| formula | symmetry | method | result |
|---|---|---|---|
| PrNiGe3 | No. 65 | DFT (r2SCAN) | interband imaginary permittivity ε″ at 3 eV 15; interband imaginary permittivity ε″ at 5 eV 11 |
| Ba2Zn2Ga3 | C2/m | DFT (r2SCAN) | interband imaginary permittivity ε″ at 3 eV 11; interband imaginary permittivity ε″ at 5 eV 4.8 |
| FeNi7 | No. 225 | DFT (r2SCAN) | interband imaginary permittivity ε″ at 3 eV 15; interband imaginary permittivity ε″ at 5 eV 4.4 |
| Pd5AgBi | No. 123 | DFT (r2SCAN) | interband imaginary permittivity ε″ at 0.5 eV 68; interband imaginary permittivity ε″ at 0.75 eV 37; interband imaginary permittivity ε″ at 1 eV 32; interband imaginary permittivity ε″ at 1.25 eV 26; interband imaginary permittivity ε″ at 1.5 eV 24; interband imaginary permittivity ε″ at 2 eV 18 |
| YNi2Si2 | No. 139 | DFT (r2SCAN) | interband imaginary permittivity ε″ at 0.5 eV 51; interband imaginary permittivity ε″ at 0.75 eV 41; interband imaginary permittivity ε″ at 1 eV 23; interband imaginary permittivity ε″ at 1.25 eV 15; interband imaginary permittivity ε″ at 1.5 eV 13; interband imaginary permittivity ε″ at 2 eV 9.3 |
| Mg7Pd2Ag | No. 156 | DFT (r2SCAN) | interband imaginary permittivity ε″ at 0.5 eV 124; interband imaginary permittivity ε″ at 0.75 eV 45; interband imaginary permittivity ε″ at 1 eV 34; interband imaginary permittivity ε″ at 1.25 eV 19; interband imaginary permittivity ε″ at 1.5 eV 10; interband imaginary permittivity ε″ at 2 eV 4.8 |
| Hf6CO | P-31c | DFT (r2SCAN) | interband imaginary permittivity ε″ at 0.5 eV 52; interband imaginary permittivity ε″ at 0.75 eV 50; interband imaginary permittivity ε″ at 1 eV 30; interband imaginary permittivity ε″ at 1.25 eV 25; interband imaginary permittivity ε″ at 1.5 eV 22; interband imaginary permittivity ε″ at 2 eV 18 |
| ordered Mg0.2Zn0.8Zr | No. 123 | DFT (r2SCAN) | interband imaginary permittivity ε″ at 3 eV 15; interband imaginary permittivity ε″ at 5 eV 6.3 |
| Ni6AuZn5 | No. 10 | DFT (r2SCAN) | interband imaginary permittivity ε″ at 3 eV 8.8; interband imaginary permittivity ε″ at 5 eV 6.2 |
| Zr2Rh3Ir3 | No. 47 | DFT (r2SCAN) | interband imaginary permittivity ε″ at 3 eV 21; interband imaginary permittivity ε″ at 5 eV 12 |
| LaPtAlSi2 | No. 107 | DFT (r2SCAN) | interband imaginary permittivity ε″ at 0.5 eV 52; interband imaginary permittivity ε″ at 0.75 eV 23; interband imaginary permittivity ε″ at 1 eV 17; interband imaginary permittivity ε″ at 1.25 eV 21; interband imaginary permittivity ε″ at 1.5 eV 26; interband imaginary permittivity ε″ at 2 eV 23 |
| PtIrS4 | No. 12 | r2SCAN+rVV10 | interband imaginary permittivity ε″ at 0.5 eV 12; interband imaginary permittivity ε″ at 0.75 eV 14; interband imaginary permittivity ε″ at 1 eV 14; interband imaginary permittivity ε″ at 1.25 eV 20; interband imaginary permittivity ε″ at 1.5 eV 13; interband imaginary permittivity ε″ at 2 eV 9.3 |